Ru (0001), bare, reaction RuO4 → RuO3* + O* at a full inhibitor layer of ethanethiol (bound by EtSH → C2H5S* + ½ H2; 6.3 per nm²), at a gas pressure of 10 Pa, in a 1.57 nm² simulation cell by transition-state theory on r2SCAN+rVV10 (remark: not checked against measurements; each molecule is taken to wait as the bound ion; from a constrained structure, not a true saddle; the inhibitors move aside, over an unknown barrier; the rate leaves out the wait in a deeper state, so may be far too fast; the top may be a constrained point on the way into the layer; with estimated vibrations) → log10 of the reaction probability at 250 °C -0.7
Cu (111), bare, reaction RuO4 → RuO3* + O* at a full inhibitor layer of butyl(dimethylamino)dimethylsilane (bound by SiMe2(nBu)(NMe2) → SiC8H20N* + ½ H2; 1.3 per nm²), less one molecule per cell,, at a gas pressure of 10 Pa, in a 1.48 nm² simulation cell by transition-state theory on rev-vdW-DF2//r2SCAN+rVV10 (remark: not checked against measurements; with estimated vibrations) → Arrhenius E$_{a}$ of the reaction from the adsorbed state at 250 °C 0.80 eV, common logarithm of the forward reaction rate coefficient (per second, from the adsorbed state) at 250 °C 5.5, base-10 logarithm of the reverse rate coefficient in s⁻¹ at 250 °C 9.0, lg(r$_{f}$ / s⁻¹) per site, reverse reaction excluded, T = 250 °C 4.2
hydroxylated (0001) surface of hexagonal La$_{2}$O$_{3}$ with 10.0 OH groups per nm², reaction Ru(tmm)(CO)3 → RuC7H6O3* (in which the surface's O-H bond parts; Ru(tmm)(CO)3 = tricarbonyl(trimethylenemethane)ruthenium) at a full inhibitor layer of aniline (bound by aniline + OH* → C6H6N* + H2O; 3.3 per nm²), less one molecule per cell,, at a gas pressure of 10 Pa, in a 1.20 nm² simulation cell by transition-state theory on HSE06-D3(BJ)//r2SCAN+rVV10 (remark: not checked against measurements; other bonds change too; the slab has a lower form; the surface has many forms, and lower ones may exist; with estimated vibrations) → base-10 logarithm of the reverse rate coefficient in s⁻¹ at 250 °C 4.0
amorphous WO$_{3}$ with 4.1 OH/nm² (model of the native oxide on W), reaction MoCl5 → MoCl4* + Cl* at a full inhibitor layer of 3-hexyne (bound by hexyne + H* → C6H11*; 2.7 per nm²), 1.46 nm² supercell by r2SCAN+rVV10 (remark: not checked against measurements; one patch of a glass that a learned potential made) → ΔE$_{rxn}$ (separated reactants → adsorbed products) -0.92 eV
W(110), with half a layer of O in threefold hollows (2×1), reaction [C4H9S]* + Ru(EtCp)2 → EtCp* + [C4H9S]Ru(EtCp) (Ru(EtCp)2 = bis(ethylcyclopentadienyl)ruthenium) at a full inhibitor layer of butanethiol (bound by BuSH → C4H9S* + ½ H2; 5.3 per nm²), 1.70 nm² cell, gas at 10 Pa by transition-state theory on rev-vdW-DF2//r2SCAN+rVV10 (remark: not checked against measurements; an inhibitor lifts off the surface, over an unknown barrier; from a constrained structure, not a true saddle; with estimated vibrations) → common logarithm of the forward reaction rate coefficient (per second, from the adsorbed state) at 250 °C -48.9
bare tetragonal W$_{2}$N(001) (β-Mo$_{2}$N structure type), reaction Ru(EtCp)2 → C14H17Ru* + H* (by C-H scission, with the H going to the surface's N; Ru(EtCp)2 = bis(ethylcyclopentadienyl)ruthenium), at a gas pressure of 10 Pa, in a 1.46 nm² simulation cell by transition-state theory on optB88-vdW//r2SCAN+rVV10 (remark: r2SCAN+rVV10 missed its lab check on sticking probabilities; crowded by its periodic images; its electronic state is in doubt; the adsorbed molecule has a nearly broken bond; the slab has a lower form; with estimated vibrations) → common logarithm of the forward reaction rate coefficient (per second, from the adsorbed state) at 250 °C -4.8
amorphous SiO2 with 4.1 OH per nm², reaction O-H* + Ru(tmm)(CO)3 → O-Ru(CO)3(tmm·H)* (Ru(tmm)(CO)3 = tricarbonyl(trimethylenemethane)ruthenium) at a full inhibitor layer of phenol (bound by phenol + OH* → C6H5O* + H2O; 4.1 per nm²), less one molecule per cell,, 1.45 nm² cell, gas at 10 Pa by transition-state theory on ωB97M-V//r2SCAN+rVV10 (remark: not checked against measurements; from a constrained structure, not a true saddle; one patch of a glass that a learned potential made; the slab has a lower form; with estimated vibrations) → common logarithm of the forward reaction rate coefficient (per second, from the adsorbed state) at 250 °C -3.1
Rh (111), bare, reaction Ru(tmm)(CO)3 → C7H5O3Ru* + H* (by C-H scission; Ru(tmm)(CO)3 = tricarbonyl(trimethylenemethane)ruthenium) at a full inhibitor layer of (dimethylamino)trimethylsilane (bound by SiMe3(NMe2) → SiC5H14N* + ½ H2; 2.0 per nm²), 0.99 nm² supercell by optB88-vdW//r2SCAN+rVV10 (remark: not checked against measurements; its electronic state is in doubt; r2SCAN+rVV10's magnetism here may be an artefact) → transition-state energy referenced to the reactants at infinite separation 0.38 eV, reaction barrier from the adsorbed state 1.30 eV, shift of the transition-state energy by the inhibitor, inhibited less uninhibited surface, each at its best site 3.03 eV, ΔE$_{rxn}$ (separated reactants → adsorbed products) -0.13 eV
bare NiAl(110), reaction MoO2Cl2 → MoOCl2* + O* at a full inhibitor layer of aniline (bound by aniline → C6H6N* + ½ H2; 4.3 per nm²), 0.92 nm² cell by r2SCAN+rVV10 (remark: not checked against measurements; from a constrained structure, not a true saddle; the inhibitors move aside, over an unknown barrier; the top may be a constrained point on the way into the layer) → transition-state energy referenced to the reactants at infinite separation 0.68 eV, shift of the transition-state energy by the inhibitor, inhibited less uninhibited surface, each at its best site 2.76 eV
amorphous MoO3 with 4.1 OH per nm² (a model of molybdenum's native oxide), reaction BuPO3H2* → BuPO3H2 at a full inhibitor layer of butylphosphonic acid (bound by BuPO3H2 + OH* → PC4H10O3* + H2O; 3.4 per nm²), 1.46 nm² cell by ωB97M-V//r2SCAN+rVV10 (remark: r2SCAN+rVV10 missed its lab check on layers' densities and losses; one patch of a glass that a learned potential made) → energy change of reaction, with the gaseous product released from the surface 2.35 eV
a-Si$_{3}$N$_{4}$ with 4.3 NH$_{2}$/nm² and 4.3 NH/nm², reaction [C9H21NO3Si]H* + HfCl4 → [C9H21NO3Si]HfCl3* + HCl at a full inhibitor layer of (3-aminopropyl)triethoxysilane (bound by APTES → SiC9H22NO3* + H*; 1.7 per nm²), 1.16 nm² supercell by rev-vdW-DF2//r2SCAN+rVV10 (remark: not checked against measurements; from a constrained structure, not a true saddle; its edge-sharing tetrahedra may be unusually reactive; one patch of a glass that a learned potential made; the products lie above the transition state; the reference layer relaxed to a lower form; the slab has a lower form) → transition-state energy referenced to the reactants at infinite separation -0.01 eV
hydroxylated rutile SnO2(110), with 4.7 terminal OH and 4.7 bridging OH per nm², reaction O-H* + MoOCl4 → O-MoCl4(OH)*, 1.29 nm² cell by rev-vdW-DF2//r2SCAN+rVV10 (remark: r2SCAN+rVV10 missed its lab check on barriers; a lower, reacted state exists; includes a surface proton's move; other bonds change too; sensitive to the slab's thickness; the saddle may be that of another motion) → reaction barrier from the adsorbed state 0.77 eV
bare β-Mo2N(001), tetrakis(dimethylamido)hafnium adsorbed, 1.44 nm² supercell by r2SCAN+rVV10 (remark: r2SCAN+rVV10's magnetism here may be an artefact; the slab has a lower form) → d$_{min}$(Hf_molecule–N_surface) 2.29 Å, d$_{min}$(N_molecule–Mo_surface) 2.25 Å, maximum fractional increase in the molecule's Hf-N bond length upon adsorption 9 %, Q$_{Bader}$(adsorbate) -0.24 e
amorphous HfO$_{2}$ with 6.7×10¹⁴ OH/cm², reaction O-H* + Hf(NO3)4 → O-Hf(NO3)3* + HNO3 at a full inhibitor layer of aniline (bound by aniline + OH* → C6H6N* + H2O; 4.2 per nm²), less one molecule per cell,, 1.19 nm² supercell by optB88-vdW//r2SCAN+rVV10 (remark: not checked against measurements; one patch of a glass that a learned potential made) → reaction energy between isolated reactants and isolated products -0.98 eV
bare Ru(0001) vs. amorphous Al$_{2}$O$_{3}$ at an F density of 7.2 nm⁻², initial uptake of (1-ethyl-1,4-cyclohexadiene)(ethylbenzene)ruthenium with no inhibitor, precursor pressure of 10 Pa by transition-state theory on rev-vdW-DF2//r2SCAN+rVV10 (no better than guessing on published processes) (remark: this method missed its lab check on sticking probabilities; first steps on ideal surfaces, not a film's selectivity; one patch of a glass that a learned potential made; the slab has a lower form; this approach missed its lab check on selectivity; uptake on Ru(0001) may be too high; uptake on fluorinated Al2O3 is rough) → log10 uptake-rate ratio, Ru(0001) vs. F-terminated Al$_{2}$O$_{3}$, at 150 °C 16.1, log10 uptake-rate ratio, Ru(0001) vs. F-terminated Al$_{2}$O$_{3}$, at 250 °C 13.7, log10 uptake-rate ratio, Ru(0001) vs. F-terminated Al$_{2}$O$_{3}$, at 350 °C 12.0
wurtzite CoO(0001) with 5.7 bridging OH per nm² (a model of cobalt's native oxide), reaction C4H9S* → C4H8 + SH* at a full inhibitor layer of butanethiol (bound by BuSH + OH* → C4H9S* + H2O; 5.7 per nm²), 1.40 nm² cell by transition-state theory on HSE06-D3(BJ)//r2SCAN+rVV10 (remark: r2SCAN+rVV10 missed its lab check on layers' densities and losses; a lower path may exist; a structure isn't fully relaxed) → lg(r$_{net}$ / s⁻¹) per site, competing pathways excluded, T = 150 °C -15.0, lg(r$_{net}$ / s⁻¹) per site, competing pathways excluded, T = 250 °C -9.6, lg(r$_{net}$ / s⁻¹) per site, competing pathways excluded, T = 350 °C -5.8, lg(r$_{net}$ / s⁻¹) per site, competing pathways excluded, T = 450 °C -3.1
pristine (100) surface of TiN, reaction Ru(EtCp)2 → C14H17Ru* + H* (by C-H scission, on the surface's metal atoms; Ru(EtCp)2 = bis(ethylcyclopentadienyl)ruthenium) at a full inhibitor layer of CF3C2H4SH (bound by CF3C2H4SH → C3H4SF3* + ½ H2; 5.6 per nm²), at a gas pressure of 10 Pa, in a 1.78 nm² simulation cell by transition-state theory on r2SCAN+rVV10 (remark: not checked against measurements; from a constrained structure, not a true saddle; the final products' energy is unknown; with estimated vibrations) → lg(r$_{net}$ / s⁻¹) per site, competing pathways excluded, T = 150 °C -69.3, lg(r$_{net}$ / s⁻¹) per site, competing pathways excluded, T = 250 °C -56.3, lg(r$_{net}$ / s⁻¹) per site, competing pathways excluded, T = 350 °C -47.3
bare Mo(110), reaction [C7H15F3NSi]* + MoCl5 → Cl* + [C7H15F3NSi]MoCl4* at a full inhibitor layer of (dimethylamino)dimethyl(3,3,3-trifluoropropyl)silane (bound by SiMe2(C2H4CF3)(NMe2) → SiC7H15NF3* + ½ H2; 2.0 per nm²), 1.54 nm² cell, gas at 10 Pa by transition-state theory on r2SCAN+rVV10 (remark: not checked against measurements; from a constrained structure, not a true saddle; the adsorbed precursor is ionized, so this holds only at about one per cell; the top may be a constrained point on the way into the layer; with estimated vibrations) → lg(r$_{net}$ / s⁻¹) per site, competing pathways excluded, T = 250 °C 4.1, lg(r$_{net}$ / s⁻¹) per site, competing pathways excluded, T = 400 °C 4.1, lg(r$_{net}$ / s⁻¹) per site, competing pathways excluded, T = 550 °C 4.0
bare Co(0001), reaction CoCp2 → C10H9Co* + H* (by C-H scission; CoCp2 = bis(cyclopentadienyl)cobalt) at a full inhibitor layer of acetic acid (bound by AcOH → C2H3O2* + ½ H2; 6.8 per nm²), less one molecule per cell,, 1.47 nm² cell, gas at 10 Pa by transition-state theory on r2SCAN+rVV10 (remark: not checked against measurements; the inhibitors move aside, over an unknown barrier; with estimated vibrations) → base-10 logarithm of the reverse rate coefficient in s⁻¹ at 250 °C 7.8, log10 of the reaction probability at 250 °C -12.2
Cu$_{2}$O(100) with 5.6×10¹⁴ cm⁻² bridging OH (copper native oxide model), reaction O-[C6H11]* + HfCl4 → O-HfCl3* + [C6H11]Cl at a full inhibitor layer of 3-hexyne (bound by hexyne + H* → C6H11*; 2.8 per nm²), at a gas pressure of 10 Pa, in a 1.43 nm² simulation cell by transition-state theory on optB88-vdW//r2SCAN+rVV10 (remark: not checked against measurements; a higher saddle may lie on the way; an unconfirmed saddle; with estimated vibrations) → common logarithm of the forward reaction rate coefficient (per second, from the adsorbed state) at 250 °C -16.6
amorphous Ta2O5 with 4.7 OH per nm², carrying the product of Ru(chd)(CO)3 → Ru(chd)(CO)2* + CO, reaction Ru(chd)(CO)2* + H2 → Ru(chd)(CO)(H2)* + CO, 1.27 nm² cell by r2SCAN+rVV10 (remark: one patch of a glass that a learned potential made; the precursor's own reaction is doubtful; the slab has a lower form) → atoms-in-molecules (AIM) charge of the reacting Ru atom at the transition state 0.76 e, atoms-in-molecules (AIM) charge of the reacting C atom at the transition state 1.18 e
bare C54-TiSi2(001), reaction Hf(MeCp)2Me2 → C14H19Hf* + H* (by C-H scission; Hf(MeCp)2Me2 = dimethylbis(methylcyclopentadienyl)hafnium), 1.57 nm² cell, gas at 10 Pa by transition-state theory on rev-vdW-DF2//r2SCAN+rVV10 (remark: this method missed its lab check on sticking probabilities; the slab has a lower form) → log10 of the reaction probability at 250 °C 0.0
H/Si(100)-(2×1) at one H per dimer atom, reaction Si-H* + NiCp2 → Si-Ni(C5H5)* + CpH (NiCp2 = bis(cyclopentadienyl)nickel), 1.18 nm² supercell by HSE06-D3(BJ)//r2SCAN+rVV10 (remark: r2SCAN+rVV10 missed its lab check on barriers; a spin crossing wasn't calculated; its electronic state is in doubt) → reaction barrier from the adsorbed state 1.20 eV, transition-state energy referenced to the reactants at infinite separation 0.60 eV
GaN(0001) with 75% of the surface Ga atoms bearing OH and 25% bearing H$_{2}$O, MoCl5 adsorbed, at a gas pressure of 10 Pa, in a 1.05 nm² simulation cell by transition-state theory on rev-vdW-DF2//r2SCAN+rVV10 (remark: not checked against measurements; a lower, reacted state exists; includes a surface proton's move; the polar slab has an unscreened field; the slab has a lower form) → log10 of the equilibrium fractional coverage of the molecular (non-dissociated) precursor state at 250 °C, ignoring its reactions -0.2
Pt (111), bare, H2O adsorbed on a full inhibitor layer of acetylacetone (enol) (bound by Hacac → C5H7O2* + ½ H2; 2.4 per nm²), at a gas pressure of 10 Pa, in a 1.67 nm² simulation cell by transition-state theory on optB88-vdW//r2SCAN+rVV10 (remark: r2SCAN+rVV10 missed its lab check on layers' densities and losses) → log10 of the equilibrium fractional coverage of the molecular (non-dissociated) precursor state at 250 °C, ignoring its reactions -7.9
θ-TaN(0001), with a full layer of NH in the places of the next N, reaction Mo(CO)6 → Mo(CO)5* + CO, 0.89 nm² cell by optB88-vdW//r2SCAN+rVV10 (remark: r2SCAN+rVV10 missed its lab check on barriers; a structure isn't fully relaxed; its electronic state is in doubt) → reaction barrier from the adsorbed state 1.29 eV, transition-state energy referenced to the reactants at infinite separation 0.77 eV
amorphous Al$_{2}$O$_{3}$ with 7.2×10¹⁴ OH/cm², H2 adsorbed on a full inhibitor layer of 2,2,6,6-tetramethyl-3,5-heptanedione (enol) (bound by Hthd + OH* → C11H19O2* + H2O; 1.8 per nm²), 1.11 nm² supercell by rev-vdW-DF2//r2SCAN+rVV10 (remark: r2SCAN+rVV10 missed its lab check on layers' densities and losses; one patch of a glass that a learned potential made; the slab has a lower form) → E$_{ads}$ of the molecule (negative = bound) -0.10 eV
Ge(100)-(2×1), with one H on each dimer atom, reaction MoO2Cl2 → MoO2Cl2* (in which the surface's Ge-Ge bond parts), 1.28 nm² cell, gas at 10 Pa by transition-state theory on optB88-vdW//r2SCAN+rVV10 (remark: r2SCAN+rVV10 missed its lab check on sticking probabilities; its electronic state is in doubt; the product can fall back, so it assumes a further step that takes 1 s; with estimated vibrations) → lg(r$_{net}$ / s⁻¹) per site, competing pathways excluded, T = 150 °C -9.8, lg(r$_{net}$ / s⁻¹) per site, competing pathways excluded, T = 250 °C -8.8, lg(r$_{net}$ / s⁻¹) per site, competing pathways excluded, T = 350 °C -9.5, lg(r$_{net}$ / s⁻¹) per site, competing pathways excluded, T = 450 °C -10.0